Calculated properties

1. dehydrated amorphous SiO₂ with strained, exposed Si sites and 1.4 free OH/nm², surface O atom (bonded to Si, and to Ga of the adsorbate; 0.9 Å below the adsorbate-free surface's top heavy atom) beside reacted GaMe3 (split into C2H6Ga (on O) and CH3 (on Si)), coverage 0.69 per nm²: r2SCAN ΔSCF on r2SCAN+rVV10 geometries (remark: its lab check passed, but had no case like this; one small patch, and a learned potential made the glass; the surface is metastable, as it has a lower form; other products may be lower) EB(O 1s) (adsorbate-free surface E_vac = 0, calibrated to one experimental line) 536.63 eV, ΔBE(O 1s) vs. the substrate peak -1.54 eV, initial-state contribution to the O 1s core-level shift relative to the substrate peak -1.05 eV, relaxation contribution to the O 1s chemical shift with respect to the substrate peak -0.49 eV
2. dissociative attachment of a free electron to SbF₂Br (gas phase, products SbFBr⁻ and F): B2GP-PLYP-D3(BJ)//ωB97X-D3(BJ) (remark: not checked against measurements; a ground state's spin is unsure) thermodynamic threshold energy at 0 K 3.06 eV
3. amorphous indium gallium zinc oxide with an atomic ratio of In:Ga:Zn = 5:1:3, O atom (bonded to 3 In and 1 Zn; 2.93 Å from the defect) at interstitial H (charge +1; as a hydroxyl; nearest metals Zn at 2.4 Å, In at 2.7 Å, Ga at 2.8 Å, In at 2.8 Å and Zn at 3.0 Å): HSE06 on r2SCAN geometries (remark: such values missed their lab check; a learned potential made the glass) C_Q(¹⁷O) 2.83 MHz
4. gas-phase reaction ZrCp2Br2 → ZrCp2Br + Br: ωB97M-V//PBE0-D3(BJ) (remark: not checked against measurements) reaction enthalpy for bond cleavage at 298 K 349.2 kJ mol⁻¹, ΔG (298 K, 1 bar) 306 kJ mol⁻¹, ΔG (500 K, 1 bar) 276 kJ mol⁻¹, ΔG (700 K, 1 bar) 247 kJ mol⁻¹
5. cleavage of the SiH₂–NiPr₂ bond in gas-phase SiH₂(NiPr₂): B2GP-PLYP-D3(BJ)//ωB97X-D3(BJ) (remark: not checked against measurements) bond cleavage energy at 0 K 3.00 eV
6. monoclinic ZrO₂ (P2₁/c), point defect As_O, on the 4e site with 3 Zr + 1 O neighbours at a mean 2.21 Å, with the pure elements as reservoirs: HSE (remark: not checked against measurements) defect formation energy E^f for a mid-gap Fermi level 7.28 eV, preferred defect charge q with the electron chemical potential at mid-gap 3 e, formation energy at the VBM for charge state +3 -0.62 eV, formation energy at the VBM for charge state +1 5.02 eV, formation energy at the VBM for charge state -1 12.15 eV
7. CH₂C(O)CHC(CH₂)O* → CH₂CCHC(CH₂)O* + O* on Mo(111): r2SCAN+rVV10//rev-vdW-DF2 (remark: the same calculation in rev-vdW-DF2 missed its lab check) activation barrier relative to the adsorbed reactant 0.88 eV
8. freestanding Hf₀.₅Zr₀.₅O₂ membrane with (111) faces and 2 cation layers, derived from the polar oIII polymorph (Pca2_1), polar axis c, Hf and Zr in alternate planes, with 4 H2O taken up on each face and 1 × (H⁺ taken off on the positive face and H⁺ added on the negative face) per 45 Å² cell: one-shot HSE06 on r2SCAN+rVV10 orbitals and geometries (remark: not checked against measurements; some molecules are loosely bound and turn easily; sensitive to the arrangement of H; the k-mesh can miss a band edge) electron affinity (EA) based on the bulk conduction band edge, on the face with positive polarisation charge 1.14 eV, electron affinity from the bulk CBM at the negative polar surface 0.11 eV
9. gas-phase dissociative ionization e⁻ + Pd(allyl)F → Pd(allyl) + F⁺ + 2 e⁻: ωB97M-V//ωB97X-D3(BJ) (remark: not checked against measurements) thermodynamic threshold energy at 0 K 21.75 eV
10. C₆H₆ on Rh(111): detailed balance with unit sticking on optB88-vdW//rev-vdW-DF2 (remark: the same calculation in rev-vdW-DF2 missed its lab check on binding energies; some starts fell apart, so it may be short-lived) log10(k_des/s⁻¹) at 200 °C -5.9, log10(k_des/s⁻¹) at 300 °C -1.8, log10(k_des/s⁻¹) at 400 °C 1.0
11. WSi₂ (I4/mmm), point defect Co_W: GGA-PBEsol (remark: it's magnetic in only some functionals) Co defect site moment along the supercell's total magnetic moment 0.00 μ_B
12. elementary step Si₂H₆(ads) + Cl(ads) → SiH₃SiH₂(ads) + HCl(ads) on C54-TiSi₂(111) with Si termination: rev-vdW-DF2 (remark: this method missed its lab check; only an estimate, as no saddle converged) activation barrier with respect to the separately adsorbed reactants 1.04 eV